Simulation summary

Task: estimate the r2SCAN+rVV10 result for a vacuum-separated Hf0.5Zr0.5O2 (001) slab containing 6 cation planes and constructed from the non-centrosymmetric orthorhombic structure (space group Pca2_1) (c-axis polar, Hf and Zr planes alternating, (1×2) cell, 2 OH⁻ adsorbed at the positive polar face and 2 H⁺ at the negative polar face, 1 Be substituted for Hf and 1 O vacancy in each 53 Å² cell, dopants in the first cation layer of the positive polar face) (remark: not checked against measurements; includes a lasting rearrangement of the host).
Answer: mean effective coordination number of Be 3.0, mean bond length of Be 1.576 Å, mean Bader charge of Be 1.73 e, shortest distance from Be to O vacancy 2.51 Å and mean change in the bond vectors far from the dopants 0.01 Å